Calculated properties

Formula; Space group; Theory; Electronic density of states near the Fermi level (within about 0.2 eV) [states/eV per atom]; DOS spin polarization near EF [%]; Maximum local spin moment [Bohr magnetons]
Co₃Ru₂; P4/mmm; vdW-DF-cx; 1.505; -3.46; 1.639